Simulation summary

fluorine-passivated Si(100)-2×1 surface with one fluorine atom on each dimer atom, etch step (*Si)2(*SiF)SnF + HF(g) → (*Si)(*SiF)SnF2 + *SiH (HF breaking the Sn-Si back bond; Sn in place of the reacting Si atom), 1.18 nm² cell / rev-vdW-DF2//r²SCAN+rVV10 (remark: not checked against measurements) / energy change on adsorption of the intact reactant (negative if bound): -0.60 eV / energy change on forming the product from the separated reactants: 0.10 eV
α-quartz SiO2(0001) with 9.7 geminal silanols per nm², etch step (*O)SiF3 + Cl2(g) → *OCl + SiClF3(g) (Cl2 breaking the last Si-O back bond; once the site has reacted with 1 HF), 1.44 nm² cell / rev-vdW-DF2//r²SCAN+rVV10 (remark: not checked against measurements) / energy change on adsorption of the intact reactant (negative if bound): -0.18 eV / ΣE(isolated products) − ΣE(isolated reactants): 1.45 eV / reaction energy from separated reactants to adsorbed products: 1.06 eV / energy required to desorb the volatile reaction product: 0.39 eV
β-Si<sub>3</sub>N<sub>4</sub>(0001) with a mixed termination of 6.0 NH<sub>2</sub> nm⁻² and 6.0 NH nm⁻², etch step (*N)SiF3 + H2(g) → *NH + SiHF3(g) (H2 breaking the last Si-N back bond; once the site has reacted with 2 HF; the site also has a dative bond), 1.50 nm² cell / HSE06-D3(BJ)//r²SCAN+rVV10 with a ωB97M-V cluster correction (remark: not checked against measurements; the reference surface relaxed to a lower form) / energy change on adsorption of the intact reactant (negative if bound): -0.08 eV / ΣE(isolated products) − ΣE(isolated reactants): 0.75 eV / reaction energy from separated reactants to adsorbed products: 0.16 eV / energy required to desorb the volatile reaction product: 0.58 eV
clean silicon (001) surface with a 2×1 reconstruction, reaction Si2H6(g) → Si2H5* + H* (dissociative adsorption; Si2H5 goes to the Ge atom and H to the Si atom) at neighbouring atoms of two dimers in one row (bare Si and bare Ge), 2.36 nm² cell / RPBE//r²SCAN+rVV10 (remark: not checked against measurements) / energy of adsorption before reaction, with negative values for bound states: 0.16 eV
hydroxylated HfO<sub>2</sub> (monoclinic) (-111), 2.3 terminal + 2.3 bridging OH/nm^2, reaction O-H* + Si(nPr)(OMe)3 → O-Si(nPr)(OMe)2* + MeOH (first ligand exchange), 1.31 nm² cell / r²SCAN+rVV10 (remark: not checked against measurements) / energy of adsorption before reaction, with negative values for bound states: -2.19 eV / energy change on going from the separated reactants to the separated products: -1.67 eV / reaction energy from separated reactants to separated products, best site found: -1.97 eV / reaction energy from separated reactants to adsorbed products, before desorption: -2.89 eV / energy needed to release the adsorbed product into the gas phase: 1.22 eV